We ran BLYP on SrCu2O2 in I41/amd and found that its volume is 15.9 Å3/atom.

We ran BEEF-vdW on chalcopyrite AgGaTe2 (remark: without LO-TO splitting) and found that its maximum zone-center phonon frequency (no LO-TO splitting) is 186 cm⁻¹.